Calculated properties

Crystal, Symmetry, Functional, Shear modulus of elasticity [GPa], Young modulus [GPa], ν, Density ρ [g/cc], Bulk modulus of elasticity [GPa], Universal anisotropy index (5G_V/GR + KV/KR − 6)
BaRh₂(P₂O₇)₂, P1̄, r²SCAN, 52.5, 124, 0.18, 4.13, 62.0, 1.2
scheelite HoCrO₄, -, r²SCAN+U, 65.2, 173, 0.33, 6.74, 163, 0.54